Calculated properties

With r²SCAN, we obtain for an O atom (of a hydroxyl; neighbours Ga at 1.89 Å (which has 4 O), Zn at 2.00 Å (4 O), In at 2.48 Å (6 O); H at 1.017 Å; 1.02 Å from the defect) at interstitial H (charge +1; as a hydroxyl; nearest metals Zn at 2.4 Å, In at 2.6 Å, Ga at 2.6 Å, In at 2.8 Å and In at 2.9 Å) in InGaZnO4 (amorphous, quench rate = 270 K/ps) (remark: such values missed their lab check; a learned potential made the glass) a quadrupole coupling C_Q of ¹⁷O of -4.30 MHz and a field-gradient asymmetry η of 0.76. Calculations on an O atom (bonded to 3 In and 1 Zn; 3.75 Å from the defect) at an O vacancy (charge +2; the missing O was bonded to 2 In, 1 Ga and 1 Zn; nearest metals Zn at 2.2 Å, Ga at 2.4 Å, In at 2.4 Å, In at 2.6 Å and Zn at 3.5 Å) in a-In–Ga–Zn–O with cation ratio In:Ga:Zn = 2:1:1 with LAK on r2SCAN geometries (remark: such values missed their lab check; a learned potential made the glass) yield a quadrupole coupling C_Q of ¹⁷O of 2.96 MHz. With r²SCAN, we obtain for an O atom (bonded to 3 Ga; 3.68 Å from the defect) at an O vacancy holding two H (charge 0; as two H on metals; the missing O was bonded to 3 Ga; nearest metals Ga at 1.7 Å, Ga at 1.9 Å, Ga at 2.1 Å, Ga at 2.9 Å and Ga at 3.2 Å) in non-crystalline Ga2O3 (remark: such values missed their lab check; a learned potential made the glass) a quadrupole coupling C_Q of ¹⁷O of 5.87 MHz and a field-gradient asymmetry η of 0.34. Calculations on an O atom (bonded to 1 Ga and 2 Zn; 3.97 Å from the defect) at interstitial H (charge -1; as a hydroxyl; nearest metals Ga at 2.5 Å, Zn at 2.5 Å, Ga at 2.6 Å, In at 3.0 Å and Zn at 3.4 Å) in a-In–Ga–Zn–O with cation ratio In:Ga:Zn = 1:3:2 with HSE06 on r2SCAN geometries (remark: such values missed their lab check; a learned potential made the glass; metals trap two of the electrons, and in HSE06 such forms are almost never as stable as charge +1) yield a quadrupole coupling C_Q of ¹⁷O of 5.54 MHz.